Task: estimate the EAM (force field) result for TaTiW2 (space group Pmmm, no. 47) (3:3 superlattice).
Answer: atomic volume 16.7 A^3/atom

Task: estimate the DFT-PBEsol result for Nb3V3Ru2 (space group Amm2) (1 + 1 superlattice).
Answer: atomic volume 14.7 A^3/atom

Task: estimate the EAM (force field) result for WFe3 (space group Cmcm).
Answer: atomic volume 12.5 A^3/atom

Q: What does HSEsol give for Zr4Ag (space group I4/mmm, no. 139)?
A: The atomic volume is 21.4 A^3/atom.

Task: estimate the PET-OMat-S (machine-learned potential) result for MnRuAs2P2 (space group P2/m, no. 10) (1:1 superlattice).
Answer: atomic volume 15.2 A^3/atom

Q: What does DFT-r2SCAN give for Cu2InAlS2Te2 (space group P1)?
A: The atomic volume is 23.9 A^3/atom.

Q: What does DFT-PBEsol give for InGaAs2 (space group P3m1) (2 + 2 superlattice)?
A: The atomic volume is 25.5 A^3/atom.

Task: estimate the DFT-PBEsol result for ordered Al0.5Ga0.5 (space group C2/m, no. 12) (2:2 superlattice) (remark: doubtful: it relaxed to a cell whose proportions differ from the given one's by over 8%).
Answer: atomic volume 17.5 A^3/atom

Q: What does DFT-r2SCAN give for Hf2Ru2SiGe (space group P-6m2) (2 + 2 superlattice)?
A: The atomic volume is 16.2 A^3/atom.